Calculations on Si3Ge (P-4m2) with V on 6.25% of the Ge sites (7.5×10²⁰ cm⁻³) (ordered alloy, periodic array of neutral dopants, at the undoped r2SCAN lattice, no spin-orbit coupling) with HSE06 on r2SCAN geometries (remark: not checked against measurements) yield a first moment of the lowest minority-spin V d conduction-band level above the VBM of 1.28 eV, an onset of the lowest minority-spin V d-derived states in the conduction band above the VBM of 1.19 eV, an upper band edge of the lowest minority-channel V d state in the conduction band relative to the VBM of 1.32 eV, an occupancy of the lowest V d level in the conduction band, minority spin of 0.0 % and a V character of the lowest minority spin V d-derived conduction-band level of 39 %.